an N vacancy near the interface of Si2N2O on Si(001), 0.7 Å into the amorphous Si2N2O from interface 2, at a site bonded to 3 Si by HSE06 (remark: one site in one model; the defect moves or rebonds away from this site; this method missed its lab check) => effective Hubbard correlation energy U of the defect at charge 0 -0.31 eV
β-Ga2O3 in C2/m, vacancy on the Ga sublattice, charge -1, spin 1, on the Ga site with 4 O at a mean 1.84 Å, about C2h symmetry, nucleus: Ga with 6 O at 1.92 to 2.09 Å, 1.97 Å from the atom with the most spin, mean of 4 alike by PBEsol on HSE06 geometries => nuclear quadrupole coupling constant (NQCC) of gallium-69 11.1 MHz, Voronoi spin population of the atom -0.005 electrons
gaseous GeEt2, name: diethylgermanium by ωB97M-V without VV10//ωB97X-D3(BJ) => net dipole moment 0.90 D
Mg-doped GaAs (F-43m, 3.4×10²⁰ cm⁻³, 1.56% of Ga sites substituted), periodic array of neutral dopants, at the undoped r2SCAN lattice, no spin-orbit coupling by LAK on r2SCAN geometries (remark: not checked against measurements) => VBM position above EF 0.135 eV, EC − EF 1.547 eV
gaseous Sb4⁻, doublet, anion of: tetraantimony by ωB97X-D3(BJ) => shortest Sb–Sb bond 2.714 Å, bond length r_max(Sb–Sb) 3.324 Å
a-SiO2 slab with 4.1 surface OH per nm², tricarbonyl(trimethylenemethane)ruthenium adsorbed on a full inhibitor layer of 2,2,6,6-tetramethyl-3,5-heptanedione (enol) (bound by Hthd + OH* → C11H19O2* + H2O; 1.4 per nm²), less one molecule per cell,, 1.45 nm² cell by r2SCAN+rVV10 (remark: not checked against measurements; one patch of a glass that a learned potential made; the slab has a lower form) => molecular adsorption energy (negative if bound) -0.82 eV
first intermediate in the aqueous cleavage of the Si-Si bond of SiHF2-SiH3 (a cluster model of silicon) by OH⁻, 3 further explicit waters, etchant at 1 mol/L, associative path; at this point: adduct by ωB97M-V/SMD//B3LYP-D4 => Wiberg index of the scissile Si–Si bond to the leaving group 0.90, IAO partial charge of the central Si 1.32 e, IAO charge on the leaving Si 0.26 e, Si-O WBO (newly formed bond) 0.67
reaction Co(iPr-dad)2(g) + 2 SiH3CH3(g) → CoSi2(s) + 8/3 CH3CCH(g) + 2 CH3CN(g) + 2 C2H4(g) + 2 HCN(g) + 26/3 H2(g), iPr-dad: 1,4-diisopropyl-1,4-diazabutadiene by rev-vdW-DF2 (remark: this method missed its lab check, putting depositions too far uphill) => reaction energy (electronic) 12.53 eV, Gibbs free energy of reaction at 200 °C and 1 bar partial pressure of each gas 0.67 eV, Gibbs free energy of reaction at 300 °C and 1 bar partial pressure of each gas -1.40 eV, Gibbs free energy of reaction at 400 °C and 1 bar partial pressure of each gas -3.47 eV
beta-Si3N4, Al atom occupying a Si lattice site, charge -1 by r2SCAN => Al displacement from the ideal lattice site 0.03 Å
InGaZnO4 in a low-density amorphous state at 5.53 g/cm³, Zn atom (neighbours O at 1.92, 1.96 and 2.15 Å; H at 1.61 Å; nearest metal Zn at 2.83 Å; 1.61 Å from the defect) at interstitial H (charge -1; as H on metal; nearest metals Zn at 1.6 Å, Zn at 1.7 Å, Zn at 2.9 Å, Zn at 3.1 Å and In at 3.3 Å) by r2SCAN ΔSCF (remark: not checked against measurements; a learned potential made the glass; usually not the lowest form at this charge; without the cell's charged background, about 0.2 eV higher per unit of positive charge) => Zn 2p chemical shift in binding energy, referenced to the average of all Zn sites in the defect-free film -0.36 eV
amorphous HfSiO4, one H2O molecule, at one cell's lowest site, centred 2.01 Å from the nearest atom of the undisturbed glass, closest contact H to O 1.41 Å by PBE0-D3(BJ) on r2SCAN+rVV10 geometries (remark: not checked against measurements; a learned potential made the glass; bonds of the glass change; for the intact gas, which may also react with the glass) => insertion energy (from the gas phase, negative when bound) -1.31 eV
diamond (C), Be on a lattice site by r2SCAN with HSE06 band edges => highest stable charge state 1 e, minimum stable charge state -2 e
bixbyite In2O3 in Ia-3, Ge diffusing interstitially, path: the lowest for long-range travel, charge +2 by PBEsol (remark: a rival form or path lies close; not checked against measurements) => migration volume (positive if pressure raises the barrier) 3.3 Å^3, strain derivative of the migration barrier for biaxial strain in the (001) plane (tensile positive), minimum over orientations -72 meV/%, strain derivative of the migration barrier for biaxial strain in the (001) plane (tensile positive), maximum over orientations 44 meV/%, minimum strain derivative of the migration barrier over orientations, uniaxial stress along [110] (tensile strain positive) -94 meV/%, largest (most positive) strain coefficient of the migration energy among orientations, under uniaxial tension along [110] 46 meV/%
Mg/Ti co-substituted wurtzite Al0.67Sc0.33N with cation-site fractions of 8.33% Mg and 8.33% Ti, stress-free, one quasi-random Al24Sc16Ti4Mg4N48 cell by r2SCAN+rVV10 => effective CN of Al 3.9, mean interatomic distance from Al to its bonded neighbors 1.905 Å, effective CN of Sc 4.0, mean interatomic distance from Sc to its bonded neighbors 2.082 Å, effective CN of Ti 3.9, mean interatomic distance from Ti to its bonded neighbors 1.935 Å
α-Al2O3 in R-3c, Cl atom occupying an O lattice site paired with a Si atom occupying an Al lattice site, charge 0, atom: Si with 3 O at 1.71 to 1.74 Å, part of the defect by r2SCAN => Si Bader charge q (ground state) 1.75 e
rhombohedral Ca3Au4 in R-3, r2SCAN structure by r2SCAN + SOC + Boltzmann transport with a constant mean free path (remark: the same calculation in r2SCAN missed its lab check) => apparent carrier density 1/(e·abs(⟨RH⟩)) at 295 K 3.37 ×10²² cm⁻³, Hall mobility at 295 K normalized to a 1 nm mean free path 0.693 cm² V⁻¹ s⁻¹